DFT results

Zr$_{3}$TaCN$_{3}$ [Pmm2], on the lattice of HfZr3CN3 | HSE06 | calculated VBM–CBM gap 0.00 eV
BiSb3S4Te2 [Pm] | rVV10 | electron band mass 0.17 m₀
Ga$_{2}$TeS [P6$_{3}$mc] | MACE-MPA-0+D3(BJ) (machine-learned potential) | lowest zone-centre optic mode frequency (negative when imaginary) 21.66 cm^-1
Mg$_{7}$SrO$_{8}$ [P3m1] | r2SCAN | theoretical density 3.114 g cm⁻³ | mean NN distance 1.991 Å | cell length a 6.751 Å | lattice constant c 5.213 Å | average Sr-site bond length (4 nearest neighbors) 2.311 Å
Ni$_{2}$PtCoAl$_{8}$ [C2/m] | PBEsol | volume per atom 13.6 Å³/atom
BaAgIBr2 [C2/m] | r2SCAN+D4 | formation energy -1.71 eV per atom
Al$_{3}$RhS$_{6}$ [R-3], +1.6% uniaxial strain along [0001], other dimensions held | DD-RSH-CAM | calculated VBM–CBM gap 2.10 eV
K2NiF4-type MnSr$_{2}$O$_{4}$, +2.4% biaxial strain in the (100) plane, other dimensions held | r2SCAN (remark: not the ground state) | mean NN distance 2.123 Å | min. Sr–1NN distance 2.614 Å | longest Sr–X distance (X = first-shell neighbor) 2.719 Å